With r²SCAN, we obtain for CoAl (cobalt monoaluminide) (Pm-3m) (under (123)[-1-11] shear, all other stress components relaxed) a bond length d of the most stretched Co–Co pair at a shear strain of 17.5% of 3.129 Å, a bond length d of the most stretched Co–Co pair at a shear strain of 21% of 3.194 Å, a bond length d of the most stretched Co–Co pair at a shear strain of 24.5% of 3.260 Å, a bond length d of the most stretched Co–Co pair at a shear strain of 28% of 3.325 Å, a bond length d of the most stretched Co–Co pair at a shear strain of 31.5% of 3.386 Å and a bond length d of the most stretched Co–Co pair at a shear strain of 35% of 3.443 Å.
Calculations on Co (cobalt metal) (P63/mmc) (uniaxial strain ⊥ (0001), zero transverse strain) with PBEsol (remark: past the first instability in PBEsol) yield a separation of the neighboring cobalt atoms pulled apart most under tensile loading to 30% strain of 2.944 Å.